Computed values

r2SCAN with HSE06 band edges predicts that an interstitial Cu atom (Cuᵢ) in monoclinic hafnium dioxide (Δμ_i = 0 for all elements, relative to the elemental phases) (remark: a lower state may be missing; not checked against measurements) has an E_form (E_F at midgap) of 2.62 eV and an equilibrium charge state for a mid-gap Fermi level of 1 e.
r2SCAN with half a core hole gives an O atom (neighbours Ga at 1.83 Å (which has 4 O), Ga at 1.89 Å (5 O), Ga at 1.95 Å (5 O)) in InGaZnO₄ (amorphous, low density, 5.24 g/cm³) (quenched, defect-free, sample ID 1, 1 eV broadening applied, energy calibrant: measured ZnO peak) (remark: not checked against measurements; a learned potential made the glass) an O K-edge absorption cross section at the 1st of 4 peaks of 1.09 Mb, an O K-edge absorption cross section at the 2nd of 4 peaks of 1.01 Mb, an O K-edge XANES intensity at the top of peak 3 of 4 (as a cross section) of 0.90 Mb and a peak absorption cross section σ_peak at the oxygen K edge (4th peak out of 4) of 0.97 Mb.
RPBE//rev-vdW-DF2 predicts that AlH₃Cl* → AlH₃* + Cl* on W(110) (remark: this method puts whole depositions too far uphill) has a reaction energy for separately adsorbed reactants and products of 0.26 eV.
HSE06 predicts that substitutional Sn on the Si site (SnSi) in quartz (silicon dioxide) [P3₂21, no. 154] (ground-state configuration in each charge state) (remark: not checked against measurements) has a change in defect formation energy at -1.5% volumetric strain under hydrostatic deformation, charge state 0 of 40 meV, a change in defect formation energy at +1.5% volumetric strain under hydrostatic deformation, charge state 0 of -36 meV, a change in defect formation energy at -2% biaxial strain in the (001) plane for charge state 0 of 98 meV, a change in defect formation energy at +2% biaxial strain in the (001) plane for charge state 0 of -85 meV, a formation enthalpy change of the defect in charge state 0 with uniaxial loading along [100] to -1% strain, preferred orientation of -9 meV and a formation enthalpy change of the defect in charge state 0 with uniaxial loading along [100] to +1% strain, preferred orientation of -39 meV.